Computed values

With HSE, we obtain for Mg3ZnV2O8 in R-3m (+2.4% uniaxial strain along [0001]) a theoretical band gap E_g of 0.00 eV.